Q: What does r2SCAN give for TiSn₂SiO₈ [#35] (remark: doubtful: it includes the strain energy of another functional's geometry)?
A: The E_f is -2.47 eV atom⁻¹.

Task: estimate the r2SCAN result for TaBiSn₂O₆ [#225] (remark: doubtful: it includes the strain energy of another functional's geometry).
Answer: E_f -1.60 eV atom⁻¹

Task: estimate the PBE+D2 result for CuScSe2 [I-42d] (remark: doubtful: it includes the strain energy of another functional's geometry).
Answer: E_f -0.87 eV atom⁻¹

Q: What does WC give for AgYSTe [#25]?
A: The E_f is -1.07 eV atom⁻¹.

Task: estimate the r2SCAN+rVV10 result for ZrMg₂SiO₆ [#146].
Answer: E_f -3.23 eV atom⁻¹

Q: What does PET-OMat-S (machine-learned potential) give for Re₄SSeTe₆ [#156] (remark: doubtful: it includes the strain energy of another functional's geometry)?
A: The E_f is 0.11 eV atom⁻¹.

Task: estimate the PBE result for Sr2HfRuO6 [P4/mmm].
Answer: E_f -2.58 eV atom⁻¹

Task: estimate the PBEsol result for Zn₂MgSe₃ [#156].
Answer: E_f -0.84 eV atom⁻¹

Q: What does PBE give for Zr₃NbO₈ [#25]?
A: The E_f is -3.10 eV atom⁻¹.

Q: What does LDA give for Sc₂GeSiO₇ [#8]?
A: The E_f is -3.19 eV atom⁻¹.

Task: estimate the PBEsol result for HgCa₂H₆ [#139].
Answer: E_f -0.24 eV atom⁻¹

Task: estimate the PBE result for Al₄CuNiPt₂ [#38].
Answer: E_f -0.70 eV atom⁻¹

Task: estimate the RPBE result for Sn₈AgNi [#21] (remark: doubtful: it includes the strain energy of another functional's geometry).
Answer: E_f 0.04 eV atom⁻¹

Task: estimate the PBE result for TaNbN2 [P3m1].
Answer: E_f -0.78 eV atom⁻¹

Task: estimate the PW91 result for Ta₃WO₈ [#47].
Answer: E_f -2.59 eV atom⁻¹

Task: estimate the rev-vdW-DF2 result for WAs [I41md].
Answer: E_f 0.25 eV atom⁻¹

Q: What does PBEsol give for ordered Cd₃P₀.₅As₁.₅ [#166]?
A: The E_f is 0.13 eV atom⁻¹.

Q: What does PBE+D3(BJ) give for PtSn2S6 [P-3m1]?
A: The E_f is -0.51 eV atom⁻¹.

Task: estimate the PBEsol result for LiNbO3-type FeTiO₃ (remark: doubtful: it includes the strain energy of another functional's geometry).
Answer: E_f -2.25 eV atom⁻¹
As measured, FeTiO3 (ilmenite, R-3) has a formation enthalpy of -1233.3 kJ/mol (298 K).

Q: What does r2SCAN give for GeBi2S2Te2 [I-4m2]?
A: The E_f is -0.06 eV atom⁻¹.

Q: What does r2SCAN give for MoNbO₄ [#31]?
A: The E_f is -2.42 eV atom⁻¹.

Task: estimate the r2SCAN+D3(BJ) result for Al₂ScB₃N₆ [#187].
Answer: E_f -0.17 eV atom⁻¹

Task: estimate the MACE-MPA-0+D3(BJ) (machine-learned potential) result for AlGaIn₂O₆ [#146].
Answer: E_f -2.20 eV atom⁻¹

Q: What does PBE give for ordered CsBr₀.₅I₀.₅ [#123]?
A: The E_f is -1.73 eV atom⁻¹.

Task: estimate the PET-OMAD-S (machine-learned potential) result for TaWSi₄ [#65].
Answer: E_f -0.46 eV atom⁻¹

Q: What does PBEsol give for NiTaSi [#216]?
A: The E_f is -0.38 eV atom⁻¹.

Q: What does PBE give for Na4MnTe2Cl2 [I4/mmm] (remark: not the ground state)?
A: The E_f is -1.00 eV atom⁻¹.

Q: What does PBE give for PdSeS [#29] (remark: doubtful: it includes the strain energy of another functional's geometry)?
A: The E_f is -0.26 eV atom⁻¹.

Q: What does LDA give for Mg₂GeSiN₄ [#7] (remark: doubtful: it includes the strain energy of another functional's geometry)?
A: The E_f is -1.18 eV atom⁻¹.

Task: estimate the PBE result for Sn₂CaBaO₆ [#123].
Answer: E_f -2.10 eV atom⁻¹

Task: estimate the SevenNet-0 (machine-learned potential) result for GeHf₂O₆ [#21].
Answer: E_f -2.77 eV atom⁻¹

Task: estimate the PBEsol result for W₂SrBaO₆ [#123].
Answer: E_f -2.47 eV atom⁻¹